one Pd adatom at the triangular-microfaceted B step of the Pt(111) surface / RPBE (remark: the same calculation in r2SCAN+rVV10 missed its lab check on barriers) / additional step-edge barrier for hopping down, taken as descent saddle energy minus terrace saddle energy: 0.211 eV